- Co2ZnGe (Fm-3m), (110) surface, 4.0 Å film: LDA surface energy 1.84 J/m²
- fluorite calcium fluoride(111) surface, 6.4 Å slab: GGA-PBE surface energy 0.37 J/m² [measured: surface energy = 0.45 J/m² (fluorite, single crystal, (111) face, cleavage)]
- hexagonal close-packed strontium(101̄0) surface, 10.8 Å slab: GGA-PBEsol surface energy 0.40 J/m²
- Ta2W2Mo3 (C2/m), (110) surface, 4.4 Å film: GGA-PBEsol surface energy 3.38 J/m²
- tetragonal LaC2 (I4/mmm), (001) surface, 6.5 Å film: GGA-PBEsol surface energy 0.88 J/m²
- PtNiGe₂(010) surface (Pmn2₁), 16.7 Å slab: RPBE (remark: doubtful: it includes the strain energy of another functional's geometry) surface energy 1.40 J/m²
- Mg3ZnO4 (P4/mmm), (110) surface, 6.3 Å film: SevenNet-l3i5 (machine-learned potential) surface energy 0.77 J/m²
- Fe₂CoNi(110) surface (Pmmm), 3.9 Å slab: SevenNet-0 (machine-learned potential) surface energy 1.84 J/m²
- anti-NiAs-type niobium mononitride(112̄0) surface, 5.9 Å slab: PET-OMAD-S (machine-learned potential) surface energy 2.51 J/m²
- NbIrGe(001) surface (Pnma), 3.7 Å slab: GGA-PBE surface energy 1.91 J/m²
- Si₂CGe(112̄0) surface (R3m), 6.8 Å slab: PBE+D3(BJ) (remark: doubtful: it includes the strain energy of another functional's geometry) surface energy 0.74 J/m²
- TaSiC₂(101̄0) surface (P6₃mc), 8.4 Å slab: GGA-PBE surface energy 1.55 J/m²